DFT results

ZrNb2N (P4/nmm, no. 129) was studied in LAK (remark: doubtful: it includes the strain energy of another functional's geometry), where its E_form equals -0.87 eV atom⁻¹.
Within PET-OMat-S (machine-learned potential), In4Al2AsSb5 (P3m1, no. 156) is found to have a V/N of 33.2 Å3/atom.